Computed values

formula & method & remark & result \\
\hline
β-Al1.25In0.25Ga0.5O3/β-Ga2O3 on β-Ga2O3(010) & a dielectric-dependent hybrid + SOC & - & conduction-band edge of β-Ga$_{2}$O$_{3}$ above that of β-Al$_{1.25}$In$_{0.25}$Ga$_{0.5}$O$_{3}$ -0.751 eV; calculated band gap E$_{g}$ of β-Al$_{1.25}$In$_{0.25}$Ga$_{0.5}$O$_{3}$ 5.919 eV; calculated band gap E$_{g}$ of β-Ga$_{2}$O$_{3}$ 5.041 eV \\
interface of Si with Si$_{0.65625}$Ge$_{0.34375}$ on a (001) Ge substrate & HSE06 + SOC & - & conduction-band edge of Si$_{0.65625}$Ge$_{0.34375}$ above that of Si 0.287 eV; valence-band edge of Si above that of Si$_{0.65625}$Ge$_{0.34375}$ -0.166 eV; calculated band gap E$_{g}$ of Si 0.469 eV; calculated band gap E$_{g}$ of Si$_{0.65625}$Ge$_{0.34375}$ 0.589 eV \\
CdS0.25Se0.75/ZnS0.1875Te0.8125 on Cd0.5Mg0.5Se(110) & HSE06 + SOC & - & conduction-band edge of ZnS$_{0.1875}$Te$_{0.8125}$ above that of CdS$_{0.25}$Se$_{0.75}$ 1.010 eV; valence-band edge of CdS$_{0.25}$Se$_{0.75}$ above that of ZnS$_{0.1875}$Te$_{0.8125}$ -0.773 eV; calculated band gap E$_{g}$ of CdS$_{0.25}$Se$_{0.75}$ 1.515 eV; calculated band gap E$_{g}$ of ZnS$_{0.1875}$Te$_{0.8125}$ 1.752 eV \\
interface of ZnS$_{0.25}$Se$_{0.4375}$Te$_{0.3125}$ with ZnS$_{0.375}$Se$_{0.3125}$Te$_{0.3125}$ on a (001) GaAs substrate & HSE06 + SOC & - & conduction-band edge of ZnS$_{0.375}$Se$_{0.3125}$Te$_{0.3125}$ above that of ZnS$_{0.25}$Se$_{0.4375}$Te$_{0.3125}$ 0.037 eV; valence-band edge of ZnS$_{0.25}$Se$_{0.4375}$Te$_{0.3125}$ above that of ZnS$_{0.375}$Se$_{0.3125}$Te$_{0.3125}$ 0.152 eV; calculated band gap E$_{g}$ of ZnS$_{0.25}$Se$_{0.4375}$Te$_{0.3125}$ 1.873 eV; calculated band gap E$_{g}$ of ZnS$_{0.375}$Se$_{0.3125}$Te$_{0.3125}$ 2.062 eV \\
Al0.1875Ga0.8125N/AlN on AlN(0001) & HSE06 + SOC & - & conduction-band edge of AlN above that of Al$_{0.1875}$Ga$_{0.8125}$N 1.219 eV; calculated band gap E$_{g}$ of Al$_{0.1875}$Ga$_{0.8125}$N 3.693 eV; calculated band gap E$_{g}$ of AlN 5.636 eV \\
interface of PbZrO$_{3}$ with SrHf$_{0.75}$Ti$_{0.25}$O$_{3}$ on a (001) PrScO$_{3}$ substrate & a dielectric-dependent hybrid + SOC & this method failed a lab check: barrier for electrons & conduction-band edge of SrHf$_{0.75}$Ti$_{0.25}$O$_{3}$ above that of PbZrO$_{3}$ 0.358 eV \\
interface of β-Ga$_{2}$O$_{3}$ with β-Al$_{1.25}$Ga$_{0.75}$O$_{3}$ on a (010) β-Al$_{0.75}$Ga$_{1.25}$O$_{3}$ substrate & a dielectric-dependent hybrid + SOC & - & conduction-band edge of β-Al$_{1.25}$Ga$_{0.75}$O$_{3}$ above that of β-Ga$_{2}$O$_{3}$ 1.324 eV; calculated band gap E$_{g}$ of β-Ga$_{2}$O$_{3}$ 5.204 eV; calculated band gap E$_{g}$ of β-Al$_{1.25}$Ga$_{0.75}$O$_{3}$ 6.595 eV \\
interface of Al$_{0.375}$Ga$_{0.625}$As with In$_{0.1875}$Al$_{0.8125}$As on a (110) AlAs$_{0.4375}$P$_{0.5625}$ substrate & HSE06 + SOC & - & conduction-band edge of In$_{0.1875}$Al$_{0.8125}$As above that of Al$_{0.375}$Ga$_{0.625}$As -0.331 eV; valence-band edge of Al$_{0.375}$Ga$_{0.625}$As above that of In$_{0.1875}$Al$_{0.8125}$As 0.126 eV; calculated band gap E$_{g}$ of Al$_{0.375}$Ga$_{0.625}$As 1.667 eV; calculated band gap E$_{g}$ of In$_{0.1875}$Al$_{0.8125}$As 1.462 eV \\
Al0.125Ga0.875As0.875P0.125/AlAs on GaAs(001) & HSE06 + SOC & - & conduction-band edge of AlAs above that of Al$_{0.125}$Ga$_{0.875}$As$_{0.875}$P$_{0.125}$ -0.043 eV; valence-band edge of Al$_{0.125}$Ga$_{0.875}$As$_{0.875}$P$_{0.125}$ above that of AlAs 0.476 eV; calculated band gap E$_{g}$ of Al$_{0.125}$Ga$_{0.875}$As$_{0.875}$P$_{0.125}$ 1.539 eV; calculated band gap E$_{g}$ of AlAs 1.971 eV \\
interface of BaZr$_{0.75}$Sn$_{0.25}$O$_{3}$ with YLuO$_{3}$ on a (001) BaZr$_{0.75}$Sn$_{0.25}$O$_{3}$ substrate & a dielectric-dependent hybrid + SOC & this method failed a lab check: barrier for electrons & conduction-band edge of YLuO$_{3}$ above that of BaZr$_{0.75}$Sn$_{0.25}$O$_{3}$ 1.278 eV \\
InAs0.4375P0.5625/In0.625Ga0.375As on InP(001) & HSE06 + SOC & - & conduction-band edge of In$_{0.625}$Ga$_{0.375}$As above that of InAs$_{0.4375}$P$_{0.5625}$ -0.171 eV; valence-band edge of InAs$_{0.4375}$P$_{0.5625}$ above that of In$_{0.625}$Ga$_{0.375}$As -0.190 eV; calculated band gap E$_{g}$ of InAs$_{0.4375}$P$_{0.5625}$ 0.896 eV; calculated band gap E$_{g}$ of In$_{0.625}$Ga$_{0.375}$As 0.536 eV \\
interface of Ge with Al$_{0.8125}$Ga$_{0.1875}$As on a (110) GaAs substrate & HSE06 + SOC & this method failed a lab check: barrier for electrons & conduction-band edge of Al$_{0.8125}$Ga$_{0.1875}$As above that of Ge 0.118 eV \\
GaAs0.4375P0.375Sb0.1875/Al0.625Ga0.375As on GaAs(001) & HSE06 + SOC & - & conduction-band edge of Al$_{0.625}$Ga$_{0.375}$As above that of GaAs$_{0.4375}$P$_{0.375}$Sb$_{0.1875}$ 0.085 eV; valence-band edge of GaAs$_{0.4375}$P$_{0.375}$Sb$_{0.1875}$ above that of Al$_{0.625}$Ga$_{0.375}$As 0.482 eV; calculated band gap E$_{g}$ of GaAs$_{0.4375}$P$_{0.375}$Sb$_{0.1875}$ 1.388 eV; calculated band gap E$_{g}$ of Al$_{0.625}$Ga$_{0.375}$As 1.955 eV \\
GaAs0.125P0.875/Al0.0625Ga0.9375P on GaP(001) & HSE06 + SOC & - & conduction-band edge of Al$_{0.0625}$Ga$_{0.9375}$P above that of GaAs$_{0.125}$P$_{0.875}$ -0.020 eV; valence-band edge of GaAs$_{0.125}$P$_{0.875}$ above that of Al$_{0.0625}$Ga$_{0.9375}$P 0.150 eV; calculated band gap E$_{g}$ of GaAs$_{0.125}$P$_{0.875}$ 2.095 eV; calculated band gap E$_{g}$ of Al$_{0.0625}$Ga$_{0.9375}$P 2.225 eV \\
KNbO3/LaScO3 on LaAl0.5Y0.5O3(001) & a dielectric-dependent hybrid + SOC & this method failed a lab check: barrier for electrons & conduction-band edge of LaScO$_{3}$ above that of KNbO$_{3}$ 3.155 eV \\
Ge/Si0.59375Ge0.34375Sn0.0625 on Ge(001) & HSE06 + SOC & - & conduction-band edge of Si$_{0.59375}$Ge$_{0.34375}$Sn$_{0.0625}$ above that of Ge -0.342 eV; valence-band edge of Ge above that of Si$_{0.59375}$Ge$_{0.34375}$Sn$_{0.0625}$ 0.340 eV; calculated band gap E$_{g}$ of Ge 0.716 eV; calculated band gap E$_{g}$ of Si$_{0.59375}$Ge$_{0.34375}$Sn$_{0.0625}$ 0.714 eV \\